Simulation summary

We ran HSE12 on Ga₄SeSi₂Te (space group I4̄, No. 82) (at 2 GPa) and found that its calculated band gap is 1.56 eV.
We ran HSE06 on CeRu2Sb2 (space group I4/mmm) and found that its calculated band gap is 0.00 eV.
We ran r2SCAN-L on CGeSi₂ (space group Pmc2₁, No. 26) and found that its calculated band gap is 0.00 eV.
When Al₃GaP₂Sb₂ (space group Cm, No. 8) (+1% biaxial strain in the (001) plane) is calculated with DD-r2SCANH, the calculated band gap is 1.08 eV.
When Xe (space group Fm3̄m, No. 225) is calculated with HISS, the calculated band gap is 7.86 eV. As measured, Xe (solid) has a band gap of 9.3 eV (direct).
When Ca₄O₅S₃Sn₂ (space group Pm, No. 6) (-0.5% biaxial strain in the (001) plane) is calculated with r²SCAN, the calculated band gap is 1.24 eV.
We ran HSE06 on Cu₄Pt₃Sn (space group C2/m, No. 12) and found that its calculated band gap is 0.00 eV.
We ran r2SCAN+D3(BJ) on In6S2Se2Te5 (space group C2/m) and found that its calculated band gap is 0.00 eV.
When Ga2Al2NP3 (space group Cm) (+2% biaxial strain in the (100) plane, other dimensions held) is calculated with WC, the calculated band gap is 0.42 eV.
When Ag₅Mg (space group C2/m, No. 12) is calculated with r²SCAN, the calculated band gap is 0.00 eV.
When Co₆Hf₄LiMg₃ (space group Pm, No. 6) is calculated with HISS, the calculated band gap is 0.00 eV.
We ran BEEF-vdW on B₄Co₃Fe₄Pd (space group Amm2, No. 38) and found that its calculated band gap is 0.00 eV.
When Hf2TiTe6 (space group C2/m) (+2% biaxial strain in the (100) plane, other dimensions held) is calculated with HSE06+D3(BJ), the calculated band gap is 0.00 eV.
When Hg2Mg6S7Se (space group P3m1) (on the lattice of Hg2Cd6S7Se) is calculated with HSE06, the calculated band gap is 1.93 eV.
We ran HSE12 on Cl₃Si (space group R3̄, No. 148) (-2.4% biaxial strain in the (0001) plane, other dimensions held) and found that its calculated band gap is 6.76 eV.
We ran HSE06 on K₂NiO₄Pb (space group P2/m, No. 10) (spins alternating (010) planes) and found that its calculated band gap is 2.45 eV.
We ran HSE06 on AuZnAs (space group P-42m) and found that its calculated band gap is 0.00 eV.
We ran HSEsol on C₄CrV₃ (space group P4/mmm, No. 123) and found that its calculated band gap is 0.00 eV.
When BaBi₄CaSr₂Zn₂ (space group Cm, No. 8) is calculated with HSE06, the calculated band gap is 0.28 eV.
When Mg3RuPd2Sn3 (space group P-62m) is calculated with TM, the calculated band gap is 0.00 eV.
We ran HSE06 on S₇SeSn₃Ti (space group R3m, No. 160) (-1% uniaxial strain along [0001]) and found that its calculated band gap is 1.26 eV.
We ran LDA on Co₂Ga₄NiY (space group R3̄m, No. 166) (-1.5% uniaxial strain along [0001]) and found that its calculated band gap is 0.00 eV.
When FrCsNaSb (space group P-3m1) is calculated with HSE06, the calculated band gap is 0.81 eV.
We ran r²SCAN on IrSi2 (space group Fm-3m) (on the lattice of CoSi2) and found that its calculated band gap is 0.00 eV.